First-principles data

m-HfO$_{2}$, (Nb$_{\mathrm{Hf}}$–V$_{\mathrm{O}}$) defect complex, at the O site with 3 Hf neighbors (average distance 2.08 Å), spin moment 1 μB in the -2 charge state and 2 μB in the -3 charge state, with the -2 charge state in a metastable structure
functional: r²SCAN + one-dimensional multiphonon theory with HSE06 coupling
remark: the spin is unsure; such values missed their lab check badly, and real capture can be far faster
direct multiphonon capture cross-section at 300 K (electron capture at charge -2): 1.4e-20 cm²

OH⁻-induced splitting of VO(OH)$_{2}$-OVO(OH)$_{2}$ (V$_{2}$O$_{5}$ model cluster) at its V–O bond under aqueous conditions, microsolvated by 3 additional H2O, c(etchant) = 1 mol/L, bond hydrolysis
functional: ωB97M-V/SMD//B3LYP-D4
remark: this method missed its lab check; includes the metal's uptake of water; the metal may hold too few waters; forms with a further bridge, which can be much lower, were left out
Gibbs energy of the reactant complex relative to the separated reactants (25 °C): -63.5 kJ/mol
Gibbs energy of the transition state relative to the separated reactants (V-O breaks, 25 °C): -23.4 kJ/mol
Gibbs energy of the product complex relative to the separated reactants (25 °C): -34.6 kJ/mol

bare Mo(110), C atom (bonded to H and 2 C, and to Mo of the surface; one of 2 alike) of intact adsorbed HfCp2Me2, coverage 0.89 per nm²
functional: r²SCAN ΔSCF on r²SCAN+rVV10 geometries
remark: not checked against measurements; partly dissociated, with a bond stretched by over 18%; at best metastable, as a reacted form is lower
core-level C 1s binding-energy shift (relative to C bonded to H, 2 C and Hf in gaseous HfCp2Me2, after adding the adsorbate-free surface's work function): -1.47 eV
initial-state part of the C 1s shift (relative to C bonded to H, 2 C and Hf in gaseous HfCp2Me2, after adding the adsorbate-free surface's work function): 1.07 eV
final-state (screening) part of the C 1s shift (relative to C bonded to H, 2 C and Hf in gaseous HfCp2Me2, after adding the adsorbate-free surface's work function): -2.54 eV

TaN(001)/a-HfO$_{2}$/TaN(001) MIM structure, model's 26 Ta atoms bonded to six N in the electrode in a stack
functional: PBEsol on r²SCAN geometries
remark: atoms' shifts narrowly missed their lab check; one small model of the interface
mean initial-state Ta 4f binding-energy shift (relative to the mean line inside the electrode): -0.09 eV
lowest initial-state Ta 4f binding-energy shift (relative to the mean line inside the electrode): -0.43 eV
highest initial-state Ta 4f binding-energy shift (relative to the mean line inside the electrode): 0.27 eV